La2YbS4 in I-42d | HSE06 hybrid DFT | computed lowest direct bandgap 1.73 eV | computed electronic band gap Eg with SOC included 1.20 eV | computed SOC-corrected minimum direct gap 1.20 eV
YCmO4 in R-3m, No. 166 | r2SCAN meta-GGA | reflectance at 450 nm 12 % | reflectance at 550 nm 27 % | reflectance at 633 nm 28 % | reflectance at 650 nm 27 %
CrMnPt2 in Pmmm | r2SCAN meta-GGA | minimum Cr–Pt interatomic distance 2.72 Å | minimum Mn–Pt interatomic distance 2.72 Å
Bi2MoSbO8 in Cmmm, No. 65 | HSE06 hybrid DFT | highest Mo on-site moment magnitude within atom-centered spheres 0.47 μB
NiIrSbO6 in P42nm, No. 102 | r2SCAN meta-GGA | average spin moment ms per Ni site including the moments it induces 1.93 μB | average spin moment ms per Ir site including the moments it induces 1.68 μB
Sc4IrPt3 in Pmmm, No. 47 | r2SCAN meta-GGA | Sc 3d PDOS at EF (states/eV/Sc atom) 0.41 | Ir 5d PDOS at EF (states/eV/Ir atom) 0.25 | Pt 5d PDOS at EF (states/eV/Pt atom) 0.27
Hf3MoZn2 in Cmmm, No. 65 | r2SCAN meta-GGA | CIE L* 76 | CIELAB red-green coordinate a* 1 | CIELAB b* -3 | CIELAB chroma C* 3
K3Mg2SnCl9 in P-3m1, No. 164 | r2SCAN+rVV10 | me* (DOS) 0.45 m_e | effective density of states at the conduction band edge at 300 K 7.5e+18 cm⁻³ | CB1–CB2 separation 0.25 eV | effective hole mass 2.6 m_e | DOS effective mass m*_DOS (holes) 6.3 m_e | valence-band effective DOS at 300 K 3.9e+20 cm⁻³
Y2Pt4AgGe3 in P-4m2, No. 115 | r2SCAN meta-GGA | n(Y 4d) per atom summed over filled states 2.0 | occupied Y 4d band center relative to the Fermi level -3.00 eV | n(Pt 5d) per atom summed over filled states 9.0 | occupied Pt 5d band center relative to the Fermi level -3.99 eV | n(Ag 4d) per atom summed over filled states 9.8 | occupied Ag 4d band center relative to the Fermi level -5.02 eV
La3Ga4Al7 in C2/m, No. 12 | r2SCAN meta-GGA | n(La 5d) per atom summed over filled states 2.4 | occupied La 5d band center relative to the Fermi level -2.55 eV | n(La 4f) per atom summed over filled states 0.2 | occupied La 4f band center relative to the Fermi level -1.67 eV | n(Ga 4s) per atom summed over filled states 1.0 | occupied Ga 4s band center relative to the Fermi level -6.95 eV
KRhF4 in C2/c, No. 15 | r2SCAN meta-GGA | electron effective mass me* along the b direction 2.9 m_e | electron effective mass along [001] 3.0 m_e
Pt2Cu5Au2 in C2/m, No. 12 | r2SCAN meta-GGA | unscreened Drude plasma energy 5.87 eV | lowest principal unscreened plasma frequency 5.48 eV | localised surface plasmon Q factor (−ε1/ε2) for 633 nm light 0.59 | fraction of incident sunlight absorbed by an opaque specimen 31 % | luminous transmittance of a 10 nm thick film 28 % | hyperbolic window width 0.00 eV